| Crystal | Symmetry | Functional | Remark | Energy relative to the composition-weighted average of MgZn$_{5}$O$_{6}$ and MgCd$_{5}$O$_{6}$ in their C2 forms [meV/atom] |
|---|---|---|---|---|
| MgZn$_{2}$Cd$_{3}$O$_{6}$ (magnesium zinc cadmium oxide) | C2 | revPBE+D3(BJ) | doubtful: it includes the strain energy of another functional's geometry | 16.78 |